DFT results

When CaRhGe<sub>3</sub> (space group I4mm) is calculated with r²SCAN, the imaginary part of the dielectric constant due to interband transitions at 0.5 eV is 53, the imaginary part of the dielectric constant due to interband transitions at 0.75 eV is 47, the imaginary part of the dielectric constant due to interband transitions at 1 eV is 46, the imaginary part of the dielectric constant due to interband transitions at 1.25 eV is 57, the imaginary part of the dielectric constant due to interband transitions at 1.5 eV is 30 and the imaginary part of the dielectric constant due to interband transitions at 2 eV is 11.
We ran r²SCAN on KSrReH<sub>9</sub> (space group Pnma) and found that its imaginary part of the dielectric constant due to interband transitions at 3 eV is 1.5 and its imaginary part of the dielectric constant due to interband transitions at 5 eV is 0.31.
We ran r²SCAN on Ni<sub>8</sub>PtP<sub>2</sub> (space group Cm) and found that its imaginary part of the dielectric constant due to interband transitions at 3 eV is 11 and its imaginary part of the dielectric constant due to interband transitions at 5 eV is 6.5.
We ran r²SCAN on HfAuSi (space group C2/m) and found that its imaginary part of the dielectric constant due to interband transitions at 0.5 eV is 50, its imaginary part of the dielectric constant due to interband transitions at 0.75 eV is 35, its imaginary part of the dielectric constant due to interband transitions at 1 eV is 24, its imaginary part of the dielectric constant due to interband transitions at 1.25 eV is 22, its imaginary part of the dielectric constant due to interband transitions at 1.5 eV is 21 and its imaginary part of the dielectric constant due to interband transitions at 2 eV is 21.
When Sc<sub>3</sub>Ni<sub>2</sub>Zn (space group P4/mmm) is calculated with r²SCAN, the imaginary part of the dielectric constant due to interband transitions at 3 eV is 11 and the imaginary part of the dielectric constant due to interband transitions at 5 eV is 9.6.
We ran r²SCAN on NdMnGeH (space group P4/nmm) and found that its imaginary part of the dielectric constant due to interband transitions at 3 eV is 11 and its imaginary part of the dielectric constant due to interband transitions at 5 eV is 8.7.
When bcc niobium is calculated with r²SCAN, the imaginary part of the dielectric constant due to interband transitions at 0.5 eV is 4.0, the imaginary part of the dielectric constant due to interband transitions at 0.75 eV is 4.2, the imaginary part of the dielectric constant due to interband transitions at 1 eV is 6.9, the imaginary part of the dielectric constant due to interband transitions at 1.25 eV is 11, the imaginary part of the dielectric constant due to interband transitions at 1.5 eV is 14 and the imaginary part of the dielectric constant due to interband transitions at 2 eV is 18.
When SrBeAs2 (space group Fmm2) is calculated with r²SCAN, the imaginary part of the dielectric constant due to interband transitions at 3 eV is 6.4 and the imaginary part of the dielectric constant due to interband transitions at 5 eV is 14.
When NbSi (space group P2<sub>1</sub>2<sub>1</sub>2<sub>1</sub>) is calculated with r²SCAN, the imaginary part of the dielectric constant due to interband transitions at 3 eV is 15 and the imaginary part of the dielectric constant due to interband transitions at 5 eV is 12.
We ran r²SCAN on TiNiIrPt (space group Pmmm) and found that its imaginary part of the dielectric constant due to interband transitions at 3 eV is 32 and its imaginary part of the dielectric constant due to interband transitions at 5 eV is 6.7.
We ran r²SCAN on PdCuAl<sub>2</sub> (space group P4/mmm) and found that its imaginary part of the dielectric constant due to interband transitions at 0.5 eV is 13, its imaginary part of the dielectric constant due to interband transitions at 0.75 eV is 11, its imaginary part of the dielectric constant due to interband transitions at 1 eV is 21, its imaginary part of the dielectric constant due to interband transitions at 1.25 eV is 35, its imaginary part of the dielectric constant due to interband transitions at 1.5 eV is 19 and its imaginary part of the dielectric constant due to interband transitions at 2 eV is 22.
We ran r²SCAN on HgPtO<sub>2</sub> (space group R-3m) and found that its imaginary part of the dielectric constant due to interband transitions at 0.5 eV is 21, its imaginary part of the dielectric constant due to interband transitions at 0.75 eV is 35, its imaginary part of the dielectric constant due to interband transitions at 1 eV is 42, its imaginary part of the dielectric constant due to interband transitions at 1.25 eV is 20, its imaginary part of the dielectric constant due to interband transitions at 1.5 eV is 12 and its imaginary part of the dielectric constant due to interband transitions at 2 eV is 6.7.